crystal; symmetry; case; method; remark; result
amorphous Ga-Zn oxide (Ga:Zn = 1:5); -; "10 O atoms (those within 4 Å of the defect) at an O vacancy (charge +2; the missing O was bonded to 1 Ga and 2 Zn; nearest metals Ga at 2.4 Å, Zn at 2.7 Å, Zn at 2.7 Å, Zn at 2.7 Å and Zn at 2.8 Å)"; r2SCAN; "not checked against measurements; a learned potential made the glass; without the cell's charged background, about 0.2 eV higher per unit of positive charge"; mean O 1s ΔBE (initial state, same atoms, defective minus defect-free) 0.04 eV
rutile GeO2:F (P42/mnm) with F_O on 3.12% of O sites, 2.2×10²¹ cm⁻³; -; periodically doped with neutral impurities, r2SCAN cell parameters from before doping, excluding SOC; TASK on r2SCAN geometries; not checked against measurements; Fermi level position with respect to the conduction band edge (E_F − E_c) 1.465 eV
zinc-blende InP; -; oxygen–hydrogen complex (O_P–H_i), charge +1, spin 1/2, about C3v symmetry, nucleus: In with 4 P at 2.55 to 2.56 Å, 6.19 Å from the atom with the most spin, mean of 3 alike; r2SCAN on HSE06 geometries; this charge is never the stable one; Voronoi spin population of the atom 0.014 electrons
HCOOH* → HCOO* + H* on acac-precovered Ru(0001) (2.5 acac/nm²); -; 1.59 nm² cell, acac: acetylacetonate; r2SCAN+rVV10//rev-vdW-DF2; "the same calculation in rev-vdW-DF2 missed its lab check on clean surfaces' barriers; any barrier to entering the layer is left out"; E_TS − E(gas-phase reactant) -0.41 eV
the product complex of the gas-phase protolysis YCp3 + HCl → YCp2Cl + CpH; -; singlet; r2SCAN-D4//ωB97X-D3(BJ); not checked against measurements; relative enthalpy ΔH at 298 K (isolated reactants taken as zero) -109.3 kJ/mol
amorphous multicomponent oxide with In, Ga and Zn cations in a mole ratio of 2:1:3; -; "O atom (bonded to 1 In and 3 Zn; 3.30 Å from the defect) at an O vacancy (charge 0; the missing O was bonded to 3 In and 1 Zn; nearest metals Zn at 1.9 Å, In at 1.9 Å, In at 2.1 Å, In at 2.3 Å and Ga at 3.3 Å)"; r2SCAN; "such values missed their lab check; a learned potential made the glass"; "electric quadrupole coupling constant C_Q of the O-17 nucleus -1.15 MHz; asymmetry η_Q of the quadrupole coupling tensor 0.35"
zincite (ZnO); -; silver–tin complex (Ag_Zn–Sn_Zn), charge +2, spin 1/2, about C1 symmetry, nucleus: O with 3 Zn at 1.95 to 2.00 Å and 1 Ag at 2.03 Å, 2.03 Å from the atom with the most spin; r2SCAN on HSE06 geometries; -; "C_Q(¹⁷O) -2.76 MHz; Voronoi spin population of the atom 0.172 electrons"
the reaction Mo(C6H6)* → Mo* + C6H6* on Mo/Si-terminated tetragonal MoSi2(110); -; -; harmonic transition-state theory on r2SCAN+rVV10//rev-vdW-DF2; the same calculation in rev-vdW-DF2 missed its lab check on barriers; "log10(k_1/s⁻¹), forward step, T = 200 °C -9.4; log10(k_1/s⁻¹), forward step, T = 300 °C -5.3; log10(k_1/s⁻¹), forward step, T = 400 °C -2.5; 300 °C reverse rate constant per site at unit coverages, log10(k/s⁻¹) 10.7"
amorphous In-Zn-O with In:Zn = 5:1; -; "O atom (neighbours Zn at 1.99 Å (which has 4 O), In at 2.10 Å (5 O), In at 2.20 Å (5 O), In at 2.38 Å (5 O); 3.97 Å from the defect) at an O vacancy (charge +2; the missing O was bonded to 4 In; nearest metals In at 2.2 Å, In at 2.2 Å, In at 2.4 Å, In at 2.4 Å and In at 3.0 Å)"; LAK with a full core hole on r2SCAN geometries; "such values missed their lab check; a learned potential made the glass"; "chemical shift of the O K absorption edge onset vs. the same atom with the defect absent -0.04 eV; O K-edge XAS centroid shift vs. the same atom in the defect-free structure -0.05 eV"
the reaction Sc(MeCp)3* + H* → Sc(MeCp)2* + MeCpH* on Al/Sc-terminated Al3Sc(111) precovered with 6.9 H per nm²; -; 2.03 nm² cell, MeCpH: 1-methylcyclopentadiene; r2SCAN+rVV10//rev-vdW-DF2; "the same calculation in rev-vdW-DF2 missed its lab check on clean surfaces' barriers; the surface itself rearranges; the layer rearranges into a higher form than its reference, and a lower one may exist; the search may have missed a lower arrangement of the layer; the path may rise further; the barrier may be too low, as DFT didn't follow the whole path; only an estimate, as no saddle converged"; ΔE‡ from the separately adsorbed reactants 1.56 eV
amorphous Ga-Zn oxide (Ga:Zn = 5:1); -; O atom (neighbours Ga at 1.83 Å (which has 4 O), Ga at 1.84 Å (4 O)), defect-free, quenched sample 3, 1 eV broadening, energy scale calibrated to ZnO's measured peak; r2SCAN with a full core hole; "not checked against measurements; a learned potential made the glass"; "σ_peak (O K-edge absorption, 1st of 3 peaks) 1.39 Mb; O K-edge XAS peak cross-section (peak 2 of 3) 0.98 Mb; O K-edge XAS peak height (absolute cross section, 3rd of 3 peaks) 0.42 Mb"
the aqueous cleavage of the W-O bond of WO2(OH)-OWO2OH (a cluster model of WO3) by F⁻; -; 1 further explicit water, etchant at 1 mol/L, a path on which the metal first binds the new group; PBE0-D3(BJ)/SMD//B3LYP-D4; "this method missed its lab check; in ωB97M-V/SMD it lies below a neighboring minimum, so is no barrier from that side; includes the metal's uptake of water; the metal may hold too few waters; with so few waters the separated reactants lie too high, so the etchant seems too reactive; forms with a further bridge, which can be much lower, were left out"; Gibbs energy of the second transition state relative to the separated reactants (W-O forms, W-O breaks and H transfer, 25 °C) -57.4 kJ/mol
amorphous In-Zn-O with In:Zn = 1:2; -; "Zn atom (neighbours O at 1.97, 1.97 and 1.97 Å; H at 1.73 Å; nearest metal In at 3.00 Å; 1.73 Å from the defect) at an O vacancy with two H 4.3 Å away (charge 0; as two H on metals; the missing O was bonded to 4 In; the metals nearest to the vacant site are In at 2.2 Å, In at 2.7 Å, In at 2.7 Å, In at 2.9 Å and Zn at 3.0 Å)"; r2SCAN ΔSCF; "not checked against measurements; a learned potential made the glass; includes a lasting rearrangement of the glass"; core-electron binding energy shift ΔCEBE of Zn 2p from the Zn mean in the defect-free film 0.18 eV
substitutional In on the W site in amorphous W39Si23N38; -; averaged over sites; RPBE on r2SCAN geometries; "not checked against measurements; a learned potential made the glass; only 2 sites gave a value; sites were chosen for an easy hop of the host's atom"; activation barrier for a jump into an adjacent vacant W site 1.03 eV
Hf0.5Zr0.5O2:Sn (Pca2₁, Sn on 6.25% of cation sites); -; (001) film with ε_xx = ε_yy = +2% in the film plane, one Hf15Zr15Sn2O64 SQS supercell, all polar units switched together via the tetragonal phase; HSE06 on r2SCAN+rVV10 geometries; "not checked against measurements; the path passes a structure below both polar states; the tetragonal structure is no minimum here, so the path may pass by others"; switching barrier E_b 51.8 meV per formula unit
Mg_6 on H-terminated Si(100)-(2×1), one H per dimer atom; -; most stable configuration found, no reaction with the surface; HSE06+D3(BJ)//r2SCAN+rVV10; "the same calculation in r2SCAN+rVV10 missed its lab check; a larger cell may hold a lower, longer shape; rests on an intact structure that is metastable against reacting with the surface"; cluster binding energy per atom with respect to atoms in vacuum (> 0 if bound) 0.71 eV
In2O3 (amorphous); -; O atom (neighbours In at 2.16 Å (which has 5 O), In at 2.17 Å (5 O), In at 2.21 Å (5 O), In at 2.22 Å (6 O)), defect-free quenched configuration #6; HSE06 ΔSCF on r2SCAN geometries; "not checked against measurements; a learned potential made the glass"; core-electron binding energy shift ΔCEBE of O 1s from the O mean in the defect-free film 0.69 eV
Pca21 Hf0.5Zr0.5O2 with Se replacing 1.56% of the anions; -; unstressed, disorder represented by a single Hf16Zr16O63Se quasirandom cell; HSE06 on r2SCAN+rVV10 geometries; not checked against measurements; calculated band gap (counting any defect levels) 4.3 eV
wurtzite AlN; P63mc; beryllium–vacancy complex (Be_Al–v_N), +1 charge state, S = 1/2, symmetry close to Cs; PBEsol on HSE06 geometries; -; "spin population summed over all Al atoms 0.66 electrons; spin population summed over all Be atoms 0.05 electrons; spin population summed over all N atoms 0.28 electrons"
β-Ga2O3; C2/m; Be on Ga's site next to a vacancy of O, charge 0, spin 1/2, on the Ga site with 4 O at a mean 1.84 Å and the O site with 3 Ga at a mean 1.91 Å, about Cs symmetry, nucleus: O with 4 Ga at 1.87 to 2.11 Å, 2.01 Å from the atom with the most spin, mean of 2 alike; HSE06; this charge is never the stable one; "oxygen-17 hyperfine interaction tensor eigenvalue closest to zero -46.2 MHz; intermediate-magnitude principal value of the ¹⁷O hyperfine tensor -46.4 MHz; largest-magnitude principal value of the ¹⁷O hyperfine tensor -60.5 MHz; core-polarization contribution to the ¹⁷O isotropic hyperfine coupling constant 2.92 MHz"
amorphous Ga-Zn oxide (Ga:Zn = 1:1); -; Ga atom (bonded to 4 O at 1.82 to 1.91 Å) (the higher in coupling of 2 such), defect-free, quenched sample 3; HSE06 on r2SCAN geometries; "such values missed their lab check; a learned potential made the glass"; ⁷¹Ga quadrupolar coupling constant C_Q 17.9 MHz
rock-salt MgO; -; fluorine–scandium complex (F_O–Sc_Mg), charge 0, spin 1, about Cs symmetry, nucleus: O with 5 Mg at 2.05 to 2.11 Å and 1 Sc at 2.26 Å, 2.26 Å from the atom with the most spin; r2SCAN on HSE06 geometries; "the ground state is unsure; in a test radical the isotropic part was over 25% off the all-electron value"; "¹⁷O isotropic hyperfine coupling constant -9.51 MHz; uniaxial hyperfine constant b of the oxygen-17 nucleus (A∥ = a + 2b) -0.84 MHz"
zinc-blende AlAs; F-43m; aluminum-site nickel, charge q = 0, 2S = 3; HSE06 (partly with r2SCAN force constants) + T-matrix and Boltzmann transport; "the same calculation in r2SCAN missed its lab check; leaves out scattering by the defect's spin or reorientation"; "defect concentration for a 10% reduction in lattice thermal conductivity at 300 K 5.7e+18 cm⁻³; defect concentration for a 50% reduction in lattice thermal conductivity at 300 K 8.4e+19 cm⁻³"
amorphous Al2O3 on amorphous InGaZnO4; -; "O atom (bonded to 1 Al at 1.81 Å and 2 Ga at 1.88 to 1.94 Å; 4.5 Å from the defect's centre; 0.1 Å into the amorphous Al2O3 from the interface) at an O vacancy (charge +2; 0.2 Å into the amorphous InGaZnO4 from the interface) in a stack"; PBEsol ΔSCF on HSE06 geometries; "atoms' shifts narrowly missed their lab check; one small model of the interface; includes a wider rearrangement of the stack"; screening part of the defect-induced O 1s core-level shift (same atom, with vs. without the defect) 0.05 eV